Q: What does r2SCAN+U+rVV10 give for niahite (NH4MnPO4·H2O)?
A: The mean electron effective mass is 0.48 m_e.

Task: estimate the r2SCAN result for orthorhombic Pd2 Pt3 Ti1 (space group Cmmm).
Answer: electrons per atom (filled shells, Ti 3d) 2.7, band centre from the Fermi level (filled shells, Ti 3d) -2.99 eV, electrons per atom (filled shells, Pd 4d) 9.2, band centre from the Fermi level (filled shells, Pd 4d) -3.13 eV, electrons per atom (filled shells, Pt 5d) 9.0 and band centre from the Fermi level (filled shells, Pt 5d) -3.52 eV

Q: What does r2SCAN+rVV10 give for triclinic C18H10F2N2O (space group P-1)?
A: The mean electron effective mass is 6.00 m_e.

Q: What does r2SCAN give for Cu4SBr3 (space group Pmn21)?
A: The states at the Fermi level per eV per atom of its element (Cu 3d) is 0.75, the states at the Fermi level per eV per atom of its element (S 3p) is 1.11 and the states at the Fermi level per eV per atom of its element (Br 4p) is 0.31.

Q: What does r2SCAN+rVV10 give for monoclinic Cs3 I7 Th1 (space group Cm)?
A: The formation energy is -1.58 eV/atom.

Q: What does r2SCAN+rVV10 give for rhombohedral Sb5 Sn4 Zn1 (space group R3m)?
A: The permittivity at 633 nm (ε1) is 8.0 and the permittivity at 633 nm (ε2) is 8.7.

Task: estimate the r2SCAN+rVV10 result for monoclinic Te3 Ti2 (space group P2_1/m).
Answer: bulk modulus 50 GPa

Q: What does r2SCAN+rVV10 give for Y4BiPSe2 (space group P2/m)?
A: The elastic constant (C44) is 65.4 GPa, the elastic constant (C55) is 61.8 GPa, the elastic constant (C66) is 51.2 GPa, the elastic constant (C15) is -21.2 GPa, the elastic constant (C25) is 21.2 GPa and the elastic constant (C35) is 1.6 GPa.

Task: estimate the r2SCAN+rVV10 result for monoclinic La4 Sr3 Te8 (space group C2/m).
Answer: mean Bader basin volume (Sr) 20.0 Å³, mean Bader basin volume (La) 24.6 Å³ and mean Bader basin volume (Te) 49.3 Å³

Task: estimate the r2SCAN+U result for orthorhombic O10 Ta3 U1 (space group Fddd).
Answer: electron density of states mass 18 m_e, effective density of conduction states at 300 K 1.9e+21 per cm³, distance to the next conduction band of its spin 0.00 eV, distance to the conduction bottom of the other spin 0.30 eV, hole density of states mass 16 m_e and effective density of valence states at 300 K 1.7e+21 per cm³

Q: What does HSE06 give for tetragonal As1 Be1 Cu1 O4 (space group I-4)?
A: The calculated band gap is 2.24 eV.

Q: What does r2SCAN+rVV10 give for RbLiSr2I6 (space group R3)?
A: The mean Bader basin volume (Rb) is 29.4 Å³, the mean Bader basin volume (Li) is 4.6 Å³, the mean Bader basin volume (Sr) is 20.8 Å³ and the mean Bader basin volume (I) is 58.3 Å³.

Q: What does r2SCAN+rVV10 give for triclinic C14H9O10S2Yb (space group P-1)?
A: The mean Bader charge (Yb) is 2.30 e, the mean Bader charge (H) is 0.29 e, the mean Bader charge (C) is 0.11 e, the mean Bader charge (O) is -1.34 e and the mean Bader charge (S) is 3.42 e.

Q: What does r2SCAN give for NbPd6Bi (space group P4/mmm)?
A: The electrons per atom (filled shells, Bi 6p) is 3.2 and the band centre from the Fermi level (filled shells, Bi 6p) is -4.12 eV.

Task: estimate the r2SCAN result for triclinic Na1 O5 P1 Te1 (space group P-1).
Answer: bulk over shear modulus 1.52, longitudinal sound speed 4.26 km/s, transverse sound speed 2.52 km/s, mean sound speed 2.79 km/s, Debye temperature 351 K and minimum lattice thermal conductivity 0.92 W/(m K)

Q: What does r2SCAN+U give for rhombohedral Br6 Li1 Na2 Pu1 (space group R3)?
A: The net magnetic moment is 0.50 μB/atom.